Q: What does ωB97M-V/SMD//B3LYP-D4 give for the second transition state in the aqueous cleavage of the Si-C bond of SiF3-C≡CH (a cluster model of a low-k film, as made or after a plasma) by water (3 further explicit waters, in pure water, associative path; at this point: H transfer)?
A: The WBI of the Si–C bond to the leaving group is 0.72, the net atomic charge of the silicon centre from intrinsic atomic orbitals is 1.94 e and the intrinsic atomic orbital (IAO) charge of the departing carbon is -0.49 e.

Q: What does ωB97M-V/SMD//B3LYP-D4 give for the third transition state in the aqueous cleavage of the Si-C bond of SiF3-CH2OH (a cluster model of a low-k film, as made or after a plasma) by F⁻ (3 further explicit waters, etchant at 1 mol/L, associative path; at this point: Si-C breaks and H transfer)?
A: The WBI of the Si–C bond to the leaving group is 0.32, the net atomic charge of the silicon centre from intrinsic atomic orbitals is 1.98 e and the intrinsic atomic orbital (IAO) charge of the departing carbon is -0.47 e.

Q: What does ωB97M-V/SMD//B3LYP-D4 give for the second transition state in the aqueous cleavage of the Si-C bond of Si(OH)3-CH2F (a cluster model of a low-k film, as made or after a plasma) by OH⁻ (3 further explicit waters, etchant at 1 mol/L, associative path; at this point: Si-C breaks and H transfer)?
A: The WBI of the Si–C bond to the leaving group is 0.18, the net atomic charge of the silicon centre from intrinsic atomic orbitals is 1.88 e and the intrinsic atomic orbital (IAO) charge of the departing carbon is -0.54 e.

Q: What does ωB97M-V/SMD//B3LYP-D4 give for the intermediate in the aqueous cleavage of the Si-C bond of Si(OH)2-CH2 in the ring Si(OH)2CH2(SiH2CH2)2 (a cluster model of SiC or SiCO) by HF2⁻ (3 further explicit waters, etchant at 1 mol/L, associative path; at this point: adduct)?
A: The WBI of the Si–C bond to the leaving group is 0.77, the net atomic charge of the silicon centre from intrinsic atomic orbitals is 1.70 e, the intrinsic atomic orbital (IAO) charge of the departing carbon is -1.10 e and the Wiberg bond index of the newly formed Si–F bond is 0.43.